Compound  Symmetry  System  Theory  Result
M'-YTaO₄ (010) surface  -  10.8 Å thick layer  DFT-PBEsol  valence band maximum below the vacuum level 7.6 eV
hexagonal ZrMoS₄  P6̄m2  Mo_Zr⁰, 54-site supercell  PBE+D3(BJ)  N(E) within ~0.4 eV of E_F 0.241 states/eV per atom